{"compound": "Sc₂Rh₆B (scandium rhodium boride)", "space_group": "Fm3̄m", "method": "MACE-MPA-0 (machine-learned potential)", "remark": "without LO-TO splitting", "highest phonon wavenumber at q = 0 (without LO–TO splitting) [cm⁻¹]": 554}
{"compound": "Pd₂CuAl intermetallic", "space_group": "I4/mmm", "method": "DFT (PBEsol)", "remark": "without LO-TO splitting", "highest phonon wavenumber at q = 0 (without LO–TO splitting) [cm⁻¹]": 282}